First-principles data

With transition-state theory on optB88-vdW//r2SCAN+rVV10, we obtain for methoxo(methyl)bis(methylcyclopentadienyl)hafnium adsorbed on a full inhibitor layer of 3-hexyne (bound by hexyne → C6H9* + ½ H2; 3.2 per nm²) on clean Ru(0001) surface (1.57 nm² cell, gas at 10 Pa) (remark: not checked against measurements; with estimated vibrations) a log10 of the equilibrium fractional coverage by the intact molecule at 250 °C, ignoring reactions of -6.8.
With transition-state theory on HSE06-D3(BJ)//r2SCAN+rVV10, we obtain for tetrakis(dimethylamido)hafnium adsorbed on a full inhibitor layer of 1,2,4-triazole (bound by triazole + OH* → C2H2N3* + H2O; 3.4 per nm²), less one molecule per cell, on amorphous SiO2 with 4.1 OH per nm² (1.45 nm² cell, gas at 10 Pa) (remark: not checked against measurements; one patch of a glass that a learned potential made; the slab has a lower form; with estimated vibrations) a log10 of the equilibrium fractional coverage by the intact molecule at 250 °C, ignoring reactions of -9.1.
With transition-state theory on r2SCAN+rVV10, we obtain for methanesulfonic acid adsorbed on a-Al₂O₃ (7.2 OH/nm²) (1.11 nm² cell, gas at 10 Pa) (remark: not checked against measurements; one patch of a glass that a learned potential made; the slab has a lower form) a log10 of the equilibrium fractional coverage by the intact molecule at 250 °C, ignoring reactions of -0.5.
Calculations on MoCl5 adsorbed on a full inhibitor layer of 1-hexene (bound by BuCHCH2 → C6H11* + ½ H2; 3.4 per nm²) on bare W(110) (1.48 nm² cell, gas at 10 Pa) with transition-state theory on optB88-vdW//r2SCAN+rVV10 (remark: not checked against measurements; it binds more strongly between the inhibitors; the adsorbed precursor is ionized, so this holds only at about one per cell; with estimated vibrations) yield a log10 of the equilibrium fractional coverage by the intact molecule at 400 °C, ignoring reactions of 0.0.
With transition-state theory on r2SCAN+rVV10, we obtain for tetrakis(dimethylamido)zirconium adsorbed on bare Cu(111) (0.88 nm² cell, gas at 10 Pa) (remark: crowded by its periodic images) a log10 of the equilibrium fractional coverage by the intact molecule at 250 °C, ignoring reactions of -0.1.
With transition-state theory on optB88-vdW//r2SCAN+rVV10, we obtain for PH3 adsorbed on H/Si₀.₅Ge₀.₅(100)-(2×1) (two H per dimer, one on each atom) (1.22 nm² cell, gas at 10 Pa) (remark: not checked against measurements; one random arrangement of the alloy) a log10 of the equilibrium fractional coverage by the intact molecule at 250 °C, ignoring reactions of -8.0.
With transition-state theory on rev-vdW-DF2//r2SCAN+rVV10, we obtain for Mo(CO)6 adsorbed on a full inhibitor layer of acetic acid (bound by AcOH + NH2* → C2H3O2* + NH3; 4.3 per nm²) on amorphous Si₃N₄ with 4.3×10¹⁴ cm⁻² NH₂ and 4.3×10¹⁴ cm⁻² NH (1.16 nm² cell, gas at 10 Pa) (remark: not checked against measurements; one patch of a glass that a learned potential made; the slab has a lower form; with estimated vibrations) a log10 of the equilibrium fractional coverage by the intact molecule at 250 °C, ignoring reactions of -8.5.
With transition-state theory on rev-vdW-DF2//r2SCAN+rVV10, we obtain for MoCl5 adsorbed on a full inhibitor layer of butanethiol (bound by BuSH → C4H9S* + ½ H2; 5.6 per nm²) on clean TiN(100) (1.78 nm² cell, gas at 10 Pa) (remark: not checked against measurements; the adsorbed precursor is ionized, so this holds only at about one per cell; the reference layer relaxed to a lower form; with estimated vibrations) a log10 of the equilibrium fractional coverage by the intact molecule at 400 °C, ignoring reactions of -8.1.